Calculated properties

crystal	space group	case	theory	remark	result
ordered InAs$_{0.25}$P$_{0.75}$	P-43m	Na interstitial defect, an ordered alloy	r²SCAN+rVV10 with HSE06 band edges + a hydrogenic model with r²SCAN's band mass	a lower state may be missing	(0/1+) charge transition level above the VBM 1.14 eV; (0/1+) charge transition level below the CBM 0.01 eV
bare NiAl(110) surface	-	Cl atom (bonded to Al and Ni of the surface) of reacted PCl3 (split into P (on Al and Ni) and 3 × Cl (on Al and Ni)), coverage 1.08 per nm²	r²SCAN ΔSCF on r²SCAN+rVV10 geometries	not checked against measurements; other products may be lower	Cl 2p3/2 CLS vs. P-bonded Cl in gas-phase PCl$_{3}$ (WF of the adsorbate-free surface added) -3.11 eV; Cl 2p3/2 CLS in the initial-state approximation, relative to Cl bonded to P in gas-phase PCl$_{3}$, after addition of the adsorbate-free slab's work function -0.36 eV; final-state relaxation contribution to the Cl 2p3/2 chemical shift from chlorine bonded to phosphorus in the free PCl$_{3}$ molecule, vacuum-referenced by adding the adsorbate-free surface's work function -2.75 eV
gaseous Fe(PF3)2	-	name: bis(trifluorophosphine)iron	ωB97M-V//ωB97X-D3(BJ)	-	Fe 4s character of the excess-electron orbital in the relaxed anion 53 %; P 3p character of the excess-electron orbital in the relaxed anion 14 %; P 3s character of the excess-electron orbital in the relaxed anion 8 %; Fe 3d character of the excess-electron orbital in the relaxed anion 5 %; portion of the geometry-optimised anion's extra-electron orbital falling outside the shells occupied in the free atoms 17 %; r$_{rms}$ of the extra electron's orbital in the relaxed anion 2.1 Å
cubic YSn$_{3}$	-	averaged over orientations, single crystal with fully diffuse surfaces	PBEsol + a Boltzmann size-effect model	not checked against measurements; its bulk resistivity comes from a calculation that missed its lab check; the phonons aren't converged	electrical resistivity at T = 295 K for a square cross-section interconnect line with 5 nm width 38.9 uOhm cm; electrical resistivity at T = 295 K for a square cross-section interconnect line with 10 nm width 29.8 uOhm cm; electrical resistivity at T = 295 K for a square cross-section interconnect line with 20 nm width 25.4 uOhm cm; electrical resistivity at T = 295 K for a square cross-section interconnect line with 50 nm width 22.9 uOhm cm